First-principles data

formula; space group; case; method; remark; result
rhombohedral SrCo4O8; R-3m, No. 166; neutral O vacancy (VO) (site 2 of 2), 26-atom supercell; r2SCAN; -; "mean outward relaxation of the nearest neighbours around the defect 0.016 Å; largest displacement magnitude among host-lattice atoms 0.216 Å"
monoclinic Sc6P3As2Sb; C2/m, No. 12; neutral P vacancy (VP) (site 2 of 2), 36-atom supercell; r2SCAN; -; density of states within about 0.4 eV of the Fermi energy 0.220 states/eV per atom
tetragonal FeSn4; P4/mcc, No. 124; (101) surface, 4.2 Å thick film; PBEsol; -; electron work function 4.3 eV
orthorhombic TaWAs2; Pmn21, No. 31; -; TPSS; -; density of states within about 0.4 eV of the Fermi energy 0.418 states/eV per atom
rhombohedral Cu6Se3SCl4; R3, No. 146; -; MACE-MPA-0 (machine-learned potential); -; enthalpy of formation -0.3 eV atom⁻¹
hexagonal VPt3; P63/mmc, No. 194; Ag at the Pt position (Ag_Pt), 1/18 substitution; PBEsol+DMFT; -; "largest screened d-shell local moment in the paramagnetic phase 0.754 Bohr magnetons; maximum instantaneous local moment of a d shell 2.011 Bohr magnetons"
monoclinic Zr5C3Sn2; C2/m, No. 12; S at the C position (SC) (site 2 of 2), 1/9 substitution; LDA; doubtful: it includes the strain energy of another functional's geometry; energy of substitution -0.9 eV
orthorhombic Ca3CrN3; Cmcm, No. 63; neutral Ca vacancy (VCa) (site 1 of 2), 28-atom supercell; PBEsol; -; "density of states within about 0.4 eV of the Fermi energy 0.384 states/eV per atom; spin polarization around the Fermi energy 24.37 %; total spin moment per cell 1.497 Bohr magnetons"
tetragonal Ca5Ag; P4/mmm, No. 123; (110) surface, 5.3 Å thick film; HISS; -; electron work function 2.7 eV
orthorhombic Ta2MoCo5; Pmmm, No. 47; -; MS-B86bl; -; average volume per atom 12 Å³ per atom
tetragonal MnFe2Ni3; P4/nmm, No. 129; (100) surface, 5.2 Å thick film; HSE06; -; net magnetization 2.1 μ_B/atom
tetragonal Ta5VCr2; I4/mmm, No. 139; -; HSE06; -; bulk modulus 212 GPa
monoclinic Nb2Ti3C5; C2/m, No. 12; neutral H interstitial defect (H_i), pure-element reservoirs, 30-atom supercell; LDA; doubtful: it includes the strain energy of another functional's geometry; defect formation energy 0.7 eV
Sr4TiCoO8; Cmmm; N substituting for O (next to 1 Co), 1 in 16; r2SCAN; -; "total spin moment per cell 3 Bohr magnetons; largest on-site spin moment 0.827 Bohr magnetons"
tetragonal MnAl3; I4/mmm, No. 139; Pb at the Al position (PbAl) (site 1 of 2), 1/27 substitution; PBEsol; -; energy of substitution 2.6 eV
tetragonal Ba2IrGaN; P4/mmm, No. 123; -; PBEsol; -; "elastic constant C33 324.4 GPa; elastic constant C44 22.91 GPa; VRH Poisson's ratio 0.345"
ScSbO4; C2/c; -; PBEsol; -; "theoretical widest band gap in the vicinity of the Fermi level 2.471 eV; theoretical E_gap (HOMO-LUMO) 2.471 eV"
AgCd2GaO4; I-42m; (100) surface, 10.2 Å film; r²SCAN+D3(BJ); -; valence band maximum below the vacuum level 6.7 eV
V4N2PAs; P-6m2; (11-20) surface, 6.0 Å film; HSE06; -; electron work function 4.6 eV
tetragonal Ta4NbW11; P-4m2, No. 115; Hf at the W position (HfW) (site 2 of 7), dopant: Hf, 9.09%; r²SCAN+SOC; -; density of states within about 0.4 eV of the Fermi energy 0.614 states/eV per atom
triclinic CoBiAsO5; P-1, No. 2; Mg at the Bi position (MgBi), 1/4 substitution; r2SCAN; -; energy of substitution -2.4 eV
orthorhombic NbMoSi; Pnma, No. 62; neutral Mo vacancy (VMo), pure-element reservoirs, 24-atom supercell; PBEsol; -; defect formation energy 1.5 eV
triclinic Gd3CuO6; P-1, No. 2; (110) surface, 11.8 Å thick film; SevenNet-0+D3(BJ) (machine-learned potential); doubtful: the cells may differ in a second way, such as a distortion that only some of them made, so their differences needn't come from the stated change; specific surface energy 1.1 J m-2
SnAu; Pm-3m; (110) surface, 14.8 Å film; PET-MAD-S 1.6 (machine-learned potential); -; specific surface energy 0.4 J m-2
tetragonal Pt2Pd3Cu; P4/mmm, No. 123; (101) surface, 10.7 Å thick film; HSE06; -; theoretical VBM–CBM gap 0.0 eV
ZrI2; -; 2D form; WC; -; valence band maximum below the vacuum level 3.9 eV
monoclinic InGaTe3; P21/c, No. 14; (001) surface, 5.5 Å thick film; r2SCAN; -; theoretical minimum direct band gap 1.884 eV
KTaO3; C2/m; Ge substituting for Ta, 1 in 6; r2SCAN; -; "total spin moment per cell 1 Bohr magnetons; largest on-site spin moment 0.687 Bohr magnetons"
orthorhombic ZrPdSb; Pnma, No. 62; (001) surface, 7.9 Å thick film; r2SCAN; -; density of states within about 0.2 eV of the Fermi energy 0.692 states/eV per atom
RuNiCu2Al4; Amm2; neutral Ni-on-Ru antisite, 32-atom cell; r2SCAN; -; density of states within about 0.4 eV of the Fermi energy 0.315 states/eV per atom
trigonal Hf2NbS3Te3; P3m1, No. 156; Bi at the Nb position (BiNb), 1/4 substitution; r²SCAN+D3(BJ); -; density of states within about 0.4 eV of the Fermi energy 0.317 states/eV per atom
monoclinic Ta4Nb2C5; C2/m, No. 12; -; PBEsol; without LO-TO splitting; ω_max(Γ) 705 cm^-1